{"compound": "hexagonal B2Hf", "space_group": "P6/mmm", "system": "migration of the Pt interstitial", "method": "optB86b-vdW on r2SCAN geometries", "remark": "not checked against measurements; may not be converged with the cell's size", "solution energy at the highest saddle point, relative to bulk Pt [eV]": 12.58}